DFT results

r2SCAN meta-GGA gives the (Hf_Al + N_O) complex in sapphire (Al2O3) (remark: Hf_Al–N_O(+4) may not be converged) a binding energy Eb (positive = bound) for Hf_Al^+ + N_O^3+ ⇌ (Hf_Al-N_O)^4+ of -1.25 eV.

HSE06 hybrid DFT gives the (010) surface plane of triclinic VO(S2O7)(SO4) in P-1 (terminated by O over 4 O, from the bulk band edges) an E_vac − E_CBM of 8.66 eV.